First-principles data

Calculations on La6As3P2O [C2/m] with r2SCAN+rVV10 yield a bare plasma frequency ωpl of 2.78 eV, an rms electron group velocity at EF of 6.16 ×10⁵ m/s, a ρλ of 39.6 ×10⁻¹⁶ Ω m², a minimum plasma energy ħω_p of 2.59 eV, a maximum plasma frequency of 2.90 eV and a ρ0λ along the best axis of 35.7 ×10⁻¹⁶ Ω m². Calculations on Rb2InTiCl6 [P21/c, No. 14] with r2SCAN+U+rVV10 yield an average Bader charge of Rb of 0.88 e, an average Bader charge of In of 0.83 e, an average Bader charge of Ti of 1.92 e and an average Bader charge of Cl of -0.75 e. Calculations on ScPd4Au [Cmmm, No. 65] with r2SCAN yield a second-order elastic constant C44 of 78.6 GPa, a second-order elastic constant C55 of 77.3 GPa and a second-order elastic constant C66 of 85.9 GPa. Calculations on Rb2KGaBr4 [P2/m] with r2SCAN+rVV10 yield an effective mass of electrons along the crystallographic b axis of 0.38 m0, an effective electron mass at 14° to the [101] direction of 0.72 m0 and an effective electron mass at 14° to the [10−1] direction of 2.5 m0. Calculations on TiSe2 (titanium diselenide) [R-3m, No. 166] with r2SCAN+rVV10 yield an interband contribution to ε2 at 0.5 eV of 1.4, an interband contribution to ε2 at 0.75 eV of 10, an interband contribution to ε2 at 1 eV of 12, an interband contribution to ε2 at 1.25 eV of 13, an interband contribution to ε2 at 1.5 eV of 32 and an interband contribution to ε2 at 2 eV of 7.1. With r2SCAN, we obtain for Rb3TlTe2O8 [P-3m1, No. 164] a principal component of the electric field gradient at the thallium site of -4.76 ×10²¹ V/m², a ηQ(Tl) of 0.00, a principal component of the electric field gradient at the tellurium site of -3.72 ×10²¹ V/m² and a ηQ(Te) of 0.00. With r2SCAN, we obtain for NaCl3 [Pm-3n] an occupation n_3p per Cl atom of 5.3 and a Cl 3p-band center vs. EF (occupied states) of -1.69 eV. Calculations on CsBeH3 [C2/m, No. 12] with r2SCAN yield an average volume of cesium atoms by Bader partitioning of 38.2 Å3, an average volume of beryllium atoms by Bader partitioning of 2.2 Å3 and an average volume of hydrogen atoms by Bader partitioning of 14.8 Å3. Calculations on Ti3ZnIn [C2/m] with r2SCAN yield an occupation n_3d per Ti atom of 3.0, a Ti 3d-band center vs. EF (occupied states) of -1.17 eV, an occupation n_3d per Zn atom of 9.9, a Zn 3d-band center vs. EF (occupied states) of -7.16 eV, an occupation n_5s per In atom of 1.2 and an In 5s-band center vs. EF (occupied states) of -6.24 eV. Calculations on Sr2Pt4Zn3Sb [P-4m2, No. 115] with r2SCAN yield a Fermi-level DOS projected onto Sr 4d orbitals (per eV per Sr atom) of 0.29, a Fermi-level DOS projected onto Pt 5d orbitals (per eV per Pt atom) of 0.20, a Fermi-level DOS projected onto Zn 3d orbitals (per eV per Zn atom) of 0.008, a Fermi-level DOS projected onto Sb 5s orbitals (per eV per Sb atom) of 0.029 and a Fermi-level DOS projected onto Sb 5p orbitals (per eV per Sb atom) of 0.65. With r2SCAN, we obtain for Ag5Au2Bi [Immm, No. 71] a cell volume per atom of 19.2 Å3/atom. Calculations on MoPd2Pt [I4/mmm, No. 139] with r2SCAN yield an occupation n_4d per Mo atom of 5.1, a Mo 4d-band center vs. EF (occupied states) of -2.97 eV, an occupation n_4d per Pd atom of 9.2, a Pd 4d-band center vs. EF (occupied states) of -3.51 eV, an occupation n_5d per Pt atom of 8.9 and a Pt 5d-band center vs. EF (occupied states) of -3.79 eV. Calculations on Pd12Pt5Ag [C2/m, No. 12] with r2SCAN yield a density of states at the Fermi level with spin-orbit coupling of 1.58 per eV per atom. With r2SCAN, we obtain for La11Ni4In9 [Cmmm, No. 65] a principal component of the electric field gradient at the nickel site of 7.95 ×10²¹ V/m², a ηQ(Ni) of 0.61, a magnitude of CQ(Ni) of 31.1 MHz and a highest zero-field quadrupole resonance frequency of the Ni nuclei of 16.5 MHz. With r2SCAN, we obtain for double perovskite Sr2InTaO6 a K/G of 2.02, a speed of longitudinal sound waves of 6.18 km s⁻¹, a S-wave velocity VS of 3.38 km s⁻¹, a vm of 3.77 km s⁻¹, a Debye temp. of 472 K and a minimum lattice thermal conductivity κ_min of 1.3 W/(m·K). Calculations on BaPd2In2Ga [P4/mmm, No. 123] with r2SCAN yield a Fermi-level DOS projected onto Ba 5d orbitals (per eV per Ba atom) of 0.47, a Fermi-level DOS projected onto Pd 4d orbitals (per eV per Pd atom) of 0.16, a Fermi-level DOS projected onto In 5s orbitals (per eV per In atom) of 0.039, a Fermi-level DOS projected onto In 5p orbitals (per eV per In atom) of 0.48, a Fermi-level DOS projected onto Ga 4s orbitals (per eV per Ga atom) of 0.062 and a Fermi-level DOS projected onto Ga 4p orbitals (per eV per Ga atom) of 0.18.